- pair of neutral Ni and As atoms in vacuum, lowest state found, E(AB) − E(A) − E(B): scalar-relativistic ωB97M-V (remark: not checked against measurements) interaction energy (0.6 Å apart) 808.5 eV, interaction energy (0.7 Å apart) 468.8 eV, interaction energy (0.8 Å apart) 277.9 eV, interaction energy (0.9 Å apart) 165.3 eV, interaction energy (1 Å apart) 97.36 eV, interaction energy (1.1 Å apart) 57.98 eV